First-principles data

r2SCAN gives Ag5Sn3 (Cmcm) a worst-axis ρ0λ of 16.0 ×10⁻¹⁶ Ω m².
r2SCAN gives Sc2AuC (P63/mmc) a worst-axis ρ0λ of 70.7 ×10⁻¹⁶ Ω m².
r2SCAN predicts that Sc4Co2Ag (R-3m) has a worst-axis ρ0λ of 22.0 ×10⁻¹⁶ Ω m².
r2SCAN gives Y2Pt2Cu (Immm) a worst-axis ρ0λ of 35.9 ×10⁻¹⁶ Ω m².
r2SCAN predicts that VFe2Ni5 (Fmm2) has a worst-axis ρ0λ of 16.6 ×10⁻¹⁶ Ω m² and a degree of spin polarization of the current of 18 %.
r2SCAN+rVV10 gives La2AsBr2 (P-3m1) a worst-axis ρ0λ of 941 ×10⁻¹⁶ Ω m².
r2SCAN gives La3ZnIn2 (P4/mmm) a worst-axis ρ0λ of 25.1 ×10⁻¹⁶ Ω m².
r2SCAN predicts that Mg6In2Ga (C2/m) has a worst-axis ρ0λ of 14.2 ×10⁻¹⁶ Ω m².
r2SCAN predicts that Ba2Zn5Al3 (P-4m2) has a worst-axis ρ0λ of 26.6 ×10⁻¹⁶ Ω m².
r2SCAN gives ScNiC2 (P4/nmm) a worst-axis ρ0λ of 13.9 ×10⁻¹⁶ Ω m².
r2SCAN gives Y2Ir5SnSi2 (P4/mbm) a worst-axis ρ0λ of 62.7 ×10⁻¹⁶ Ω m².
r2SCAN predicts that Mg2Pd8Te (Immm) has a worst-axis ρ0λ of 21.5 ×10⁻¹⁶ Ω m².
r2SCAN predicts that Ti2MoMn (P4/mmm) has a worst-axis ρ0λ of 40.2 ×10⁻¹⁶ Ω m².
r2SCAN gives Mg5PdAl (P4/mmm) a worst-axis ρ0λ of 14.7 ×10⁻¹⁶ Ω m².
r2SCAN gives Ca4In3Ge (P4/mmm) a worst-axis ρ0λ of 14.5 ×10⁻¹⁶ Ω m².
r2SCAN predicts that TiTa2C2 (C2/c) has a worst-axis ρ0λ of 20.5 ×10⁻¹⁶ Ω m².
r2SCAN+rVV10 gives CoNbTe2 (P21/c) a worst-axis ρ0λ of 127 ×10⁻¹⁶ Ω m².
r2SCAN gives Ni9In2Sb (P4/mmm) a worst-axis ρ0λ of 69.0 ×10⁻¹⁶ Ω m².
r2SCAN predicts that FeNi12In3 (P4/mmm) has a worst-axis ρ0λ of 21.0 ×10⁻¹⁶ Ω m² and a degree of spin polarization of the current of 47 %.
r2SCAN gives CrRh3 (Pmmn) a worst-axis ρ0λ of 18.3 ×10⁻¹⁶ Ω m².
r2SCAN gives BaMgSi2 (Pnma) a worst-axis ρ0λ of 183 ×10⁻¹⁶ Ω m².
r2SCAN predicts that RuRh6Pd (P4/mmm) has a worst-axis ρ0λ of 6.93 ×10⁻¹⁶ Ω m².
r2SCAN predicts that Ba2Au3Al4Si (P-4m2) has a worst-axis ρ0λ of 49.1 ×10⁻¹⁶ Ω m².
r2SCAN gives Y4MgAg2Au (R-3m) a worst-axis ρ0λ of 18.8 ×10⁻¹⁶ Ω m².